First-principles data

## ordered Cs0.75Rb0.25H (Pm-3m)
PBE+D3 results
mean high-frequency relative permittivity: 3.022

## zinc aluminate spinel
PBE+D3(BJ) results
computed energy gap: 4.1 eV